Computed values

We ran r2SCAN (our DFT code, unrelaxed, k points: 4, spin orbit: False) on the tin dopant replacing silicon at film site 1, next to 6 Ti and 2 Si atoms, in sample 11 of an amorphous Ti0.50Si0.50 contact to silicon and found that its segregation energy relative to the bulk is 0.56 eV and its electron Schottky barrier shift Δφ_Bn is 0.004 eV.

We ran r2SCAN (VASP, relaxed) on the Ga-on-Ge defect in atomic layer 3 (site 5, next to 2 Ge and 2 Si atoms) of the Si0.5Ge0.5/amorphous Ti0.50(Si,Ge)0.50 junction, wide sample 7 and found that its segregation energy relative to the bulk is -0.2 eV, its electron Schottky barrier shift Δφ_Bn is 0.199 eV and its excess volume introduced by the dopant is -1.27 Å3.

We ran HSE06 + SOC on the Al-doped a-Ti0.33Si0.67/Si contact (sample 4, dopant on Si site 2 in plane 2, with 4 Si neighbors) and found that its segregation energy relative to the bulk is -0.69 eV and its electron Schottky barrier shift Δφ_Bn is 0.425 eV.

We ran r2SCAN (VASP, relaxed, k points: 3) on B in a void on the film side of the a-Ti0.50Si0.50/Si interface (wide sample 8, site 1, coordinated by 2 Ti and 4 Si) and found that its segregation energy relative to the bulk is -0.4 eV, its electron Schottky barrier shift Δφ_Bn is 0.021 eV and its excess volume introduced by the dopant is 4.18 Å3.

When the indium dopant replacing silicon at film site 1, next to 4 Ti and 3 Si atoms, in sample 3 of an amorphous Ti0.50Si0.50 contact to silicon is calculated with r2SCAN (VASP, relaxed), the segregation energy relative to the bulk is -0.72 eV, the electron Schottky barrier shift Δφ_Bn is 0.066 eV and the excess volume introduced by the dopant is 7.24 Å3.

When P for Si in plane 1 (site 3, with 4 Ti and 2 Si as neighbours) at a contact of amorphous Ti0.50(Si,Ge)0.50 on Si0.5Ge0.5, sample 6 is calculated with r2SCAN (VASP, unrelaxed, k points: 4), the segregation energy relative to the bulk is -1.49 eV and the electron Schottky barrier shift Δφ_Bn is -0.061 eV.

We ran HSE06 + SOC on the As-doped a-Hf0.50Si0.50/Si contact (sample 2, dopant on Si site 2 in plane 5, with 4 Si neighbors) and found that its segregation energy relative to the bulk is -0.41 eV and its electron Schottky barrier shift Δφ_Bn is -0.575 eV.

We ran r2SCAN (VASP, unrelaxed) on sample 1 of Si0.5Ge0.5 contacted by amorphous Ti0.62(Si,Ge)0.38 with the Si atom at site 2 of plane 3 (adjacent to 2 Ge and 2 Si) replaced by B and found that its segregation energy relative to the bulk is -0.17 eV and its electron Schottky barrier shift Δφ_Bn is 0.450 eV.

When the B-doped a-Ti0.50Ge0.50/Ge contact (sample 1, dopant on Ge site 2 in plane 3, with 4 Ge neighbors) is calculated with HSE06 + SOC, the segregation energy relative to the bulk is -0.16 eV and the electron Schottky barrier shift Δφ_Bn is 0.420 eV.

We ran r2SCAN (VASP, unrelaxed, cutoff ev: 450, datasets: semicore, spin orbit: False) on Sb replacing Si at site 1, coordinated by 4 Ti and 3 Ge, in the amorphous layer of an a-Ti0.62(Si,Ge)0.38/Si0.5Ge0.5 contact (sample 3) and found that its segregation energy relative to the bulk is -0.7 eV and its electron Schottky barrier shift Δφ_Bn is -0.086 eV.

We ran HSE06 + SOC on As for Si in the film (site 2, with 2 Ti and 4 Si as neighbours) at a contact of amorphous Ti0.50Si0.50 on Si, sample 8 and found that its segregation energy relative to the bulk is -0.66 eV and its electron Schottky barrier shift Δφ_Bn is 0.038 eV.

When a substitutional sulfur dopant at the a-Ti0.50(Si,Ge)0.50-on-Si0.5Ge0.5 contact (wide sample 3, atomic layer 3, Si site 2, neighbouring atoms: 3 Ge and 1 Si) is calculated with HSE06 + SOC, the segregation energy relative to the bulk is -1.49 eV and the electron Schottky barrier shift Δφ_Bn is -0.450 eV.